* Si→C substitution at the coincident-site-lattice interface of C54 TiSi₂(001) and two-layer graphene, substituting for Si 2.4 Å from the interface plane, one solute atom per 0.59 nm², matched at 1:4 surface cells, rotated by 0.1°, graphene strained by -2.8% and -3.4%, with a the shortest axis and c the longest: r2SCAN+rVV10 (remark: not checked against measurements; an idealized interface, with no sites tried inside the graphene) segregation energy from its most stable form, off the lattice sites beside an empty Si site, in bulk TiSi2 (negative if bound) -1.94 eV
* C_Si at the (011) twin boundary in C54 TiSi₂, one solute atom per 1.13 nm², substituted for Si lying 1.1 Å from the boundary plane, a and c taken as the shortest and longest axes: DFT-r2SCAN (remark: not checked against measurements) segregation energy from its most stable form, off the lattice sites beside an empty Si site, in bulk TiSi2 (negative if bound) -0.54 eV
* C in place of Si at the coincidence-lattice heterointerface of C54 TiSi₂(001) and Si-terminated 3C-SiC(111), area per solute 0.59 nm², commensurate at 3:7 surface cells, twist angle of 10.7°, in-plane strains of 1.6% and 1% in SiC, lattice axes labelled a < b < c: RPBE (remark: not checked against measurements; an idealized interface, with no sites tried inside the SiC; the solute relaxes over 1 Å off that site) segregation energy from its most stable form, off the lattice sites beside an empty Si site, in bulk TiSi2 (negative if bound) (most stable site) -2.34 eV